DFT results

With ωB97M-V/C-PCM//B3LYP-D4 with no outer waters, we obtain for the aqueous equilibrium [Co(H2O)6]²⁺ + C3H6NO3⁻ ⇌ [Co(C3H6NO3)(H2O)4]⁺ + 2 H2O (ligand, in any protonation state: L-serinate) (remark: the same calculation in ωB97M-V/SMD missed its lab check) a log10 of the complex formation constant at 25 °C of 17.1.
Calculations on a H interstitial defect adjacent to substitutional B on the Si site in alpha-quartz silica (P3221) (total magnetic moment 1 μB for q = +1 and 0 μB for q = 0) with HSE06 (remark: one vibration describes it poorly; from an extrapolated curve; such values missed their lab check) yield a SHR in charge state +1, from the geometry of charge state 0 of 25.
With DD-PBE0, we obtain for F on O's site in amorphous In-Ga-Zn oxide (In:Ga:Zn = 2:1:3) (at an O site originally bonded to In at 2.05 Å, Zn at 2.16 Å, In at 2.28 Å, In at 2.29 Å, Fermi level at the conduction band minimum, against ½F2 and ½O2) (remark: a learned potential made the glass; not checked against measurements; one site in one model) a ΔEf (charge +1) of -1.06 eV.
With r2SCAN, we obtain for an In atom (bonded to 5 O; 2.33 Å from the defect) at an O vacancy (charge 0; the missing O was bonded to 3 In; nearest metals In at 1.8 Å, In at 1.9 Å, In at 2.3 Å, Zn at 3.1 Å and Zn at 3.2 Å) in amorphous In-Zn oxide (In:Zn = 1:5) (remark: not checked against measurements; a learned potential made the glass; with the core hole its sign may differ) an initial-state contribution to the In 1s binding energy shift from the average over In atoms in the defect-free film of 0.30 eV and an initial-state indium 1s core-electron binding energy minus that of the same atom without the defect of 0.42 eV.
Calculations on the gas-phase dissociative electron attachment e⁻ + InH(OMe) → In(OMe) + H⁻ with r²SCAN-D4//ωB97X-D3(BJ) (remark: not checked against measurements) yield a thermodynamic threshold (T = 0 K) of 0.33 eV.
Calculations on an O atom (neighbours Zn at 1.88 Å (which has 4 O), Zn at 1.94 Å (3 O), In at 2.11 Å (5 O), Zn at 2.41 Å (5 O); 3.21 Å from the defect) at an O vacancy (charge 0; the missing O was bonded to 1 Ga and 3 Zn; nearest metals Zn at 1.5 Å, Zn at 1.6 Å, Zn at 1.9 Å, Ga at 2.6 Å and Zn at 3.1 Å) in amorphous In-Ga-Zn oxide (In:Ga:Zn = 1:3:6) (1 eV broadening, energy scale calibrated to ZnO's measured peak) with LAK with a full core hole on r²SCAN geometries (remark: such values missed their lab check; a learned potential made the glass; includes a lasting rearrangement of the glass) yield an oxygen K-edge photoabsorption onset (defined by σ reaching 0.25 Mb) of 531.47 eV, an intensity-weighted mean energy of the O K-edge absorption (528–548 eV) of 538.36 eV, an energy position of peak 1 of 4 in the O K-edge X-ray absorption near-edge structure of 533.5 eV, an energy of the 2nd of 4 maxima in the oxygen K-edge X-ray absorption spectrum of 536.3 eV, an energy position of peak 3 of 4 in the O K-edge absorption spectrum of 539.6 eV and a 4th peak energy in O K-XANES (of 4 peaks) of 544.9 eV.
With r²SCAN with a full core hole, we obtain for an O atom (of a hydroxyl; neighbours Zn at 1.97 Å (which has 4 O), Zn at 2.17 Å (4 O), In at 2.20 Å (5 O); H at 0.970 Å; 0.97 Å from the defect) at interstitial H (charge +1; as a hydroxyl; nearest metals Zn at 2.4 Å, In at 2.6 Å, Zn at 2.6 Å, Zn at 2.8 Å and In at 2.9 Å) in low-density a-InGaZnO4 model with ρ = 5.24 g·cm⁻³ (remark: such values missed their lab check; a learned potential made the glass) a shift in the O K-edge absorption threshold with respect to the same atom without the defect of 2.26 eV and a centre-of-gravity shift of the O K-edge absorption spectrum with respect to the same atom in the defect-free cell of 0.57 eV.
Calculations on a Si monovacancy in the vicinity of the Si0.75Ge0.25(001)/SiO2 interface with Si0.75Ge0.25 biaxially strained to the Si lattice parameter (0.6 Å deep in Si0.75Ge0.25 from interface 2, site coordinated by 2 O and 2 Si) with TASK (remark: one site in one model; includes a wider rearrangement of the stack; not converged with the cell's size; the same calculation in HSE06 missed its lab check) yield an effective Hubbard correlation energy U of the defect at charge 0 of 1.57 eV and an effective Hubbard correlation energy U of the defect at charge -1 of -0.68 eV.
Calculations on B on Se's site in gamma-InSe (R3m) (on the 3a site with 3 In neighbours at a mean 2.65 Å) with HSE06 yield a (−1/0) charge transition level above the VBM of 0.34 eV and a (−1/0) charge transition level below the CBM of 0.81 eV.
Calculations on one H2 molecule on free-standing graphene with a divacancy whose 4 rim atoms are replaced by O (physisorbed) with r²SCAN+rVV10 yield a centre-of-mass distance to the sheet's mid-plane of 2.49 angstrom, a lateral center-of-mass offset from the defect center of 0.11 angstrom, an acute angle between the molecule's axis and the sheet's normal of 12 degrees, a net molecular charge (Bader) of 0.00 e, a minimum distance between H of the molecule and O of the sheet of 2.83 angstrom and a minimum distance between H of the molecule and C of the sheet of 3.30 angstrom.
Calculations on a Ga atom (bonded to 5 O; to 6 O without the defect; 3.89 Å from the defect) at interstitial H (charge -1; as a hydroxyl; nearest metals Ga at 2.4 Å, Ga at 2.4 Å, Ga at 2.5 Å, In at 2.7 Å and In at 2.9 Å) in amorphous oxide with a metal composition of In:Ga:Zn = 1:4:1 with r2SCAN (remark: such values missed their lab check; a learned potential made the glass; metals trap two of the electrons, and in HSE06 such forms are almost never as stable as charge +1; includes a lasting rearrangement of the glass) yield a quadrupole interaction constant C_Q of the ⁷¹Ga nucleus of -23.2 MHz and an EFG asymmetry parameter η of 0.81.
Calculations on wurtzite Al0.75Sc0.25N alloyed with B at 8.33% of the cation sites ((0001) film, biaxial strain ε = +1%, one Al32Sc12B4N48 quasirandom cell, no domain walls) with r²SCAN+rVV10 yield a clamped-ion term e33^(0) of -0.47 C/m², an internal-strain part of the piezoelectric stress constant e33 of 3.02 C/m² and a clamped-ion elastic stiffness constant c33 of 400 GPa.